Simulation summary

HSE06 + one-dimensional multiphonon theory gives the B–vacancy complex (B(C)–V(Si)) in 4H-SiC (P63mc, #186) (on the hexagonal site of Si and the quasi-cubic site of C, net spin 1 μB at charge +2 and 0 μB at charge +1, in a metastable form at charge +1) (remark: it has rearranged away from the named sites; a lower state was found; one charge is never the lowest (negative U); the same atoms are lower as another defect; other routes probably dominate; such values missed their lab check badly, and real capture can be far faster) a direct multiphonon electron capture cross-section at 300 K, charge state +2 of 3.1e-22 cm², a direct multiphonon electron capture cross-section at 150 K, charge state +2 of 2.3e-22 cm², a direct multiphonon electron capture cross-section at 450 K, charge state +2 of 8.2e-22 cm², a nonradiative electron capture coefficient at 300 K, direct multiphonon emission, for a center initially in charge state +2 of 6e-15 cm³/s, an apparent activation energy for thermally activated electron capture, from σ_n(T) near 300 K, capture at charge +2 of 0.04 eV and a hole capture cross-section σ_p at 300 K via direct multiphonon emission, defect charge q = +1 before capture of 1.1e-23 cm².